Calculated properties

[binary-encounter-Bethe (BEB) theory on Hartree-Fock orbitals with an ωB97M-V threshold] gaseous ClOF, name: fluorooxochlorine (remark: not checked against measurements): total cross section for ionization by electron impact at 100 eV = 5.06 Å², total cross section for ionization by electron impact at 200 eV = 4.45 Å², total cross section for ionization by electron impact at 500 eV = 2.84 Å², total cross section for ionization by electron impact at 1000 eV = 1.78 Å²